Ba2CdWO6 (I4/m), under an applied pressure of 6 GPa by HSE06+BSE (remark: doubtful: the reference from which the result counts may be unsound) => Eb^exc of the direct-exciton ground state 0.955 eV